cubic ordered Mg0.75Zn0.25Te (P-43m, cubic) by r2SCAN+rVV10 => ΔHf -0.9 eV/atom
Mn2AlSi (I4/mmm) by r2SCAN => magnetization M 0.0 Bohr magnetons per atom
tetragonal Ga2TeSe2 (I4_1md, tetragonal) by r2SCAN => rigidity modulus 19 GPa, elastic modulus (E) 45 GPa
B2 YRh (Pm-3m), (221) surface by r2SCAN => electron work function 3.1 eV